Simulation summary

O₉Sc₄Sr₃ (space group R3), potassium incorporated on the strontium sublattice (site 3 of 3), sublattice concentration 1/6 by PBEsol → substitutional energy 4.23 eV
Co₄Mn₃Pt (space group P4̄m2), iridium incorporated on the cobalt sublattice (site 2 of 3), sublattice concentration 1/16 by SevenNet-l3i5 (machine-learned potential) → substitutional energy 0.24 eV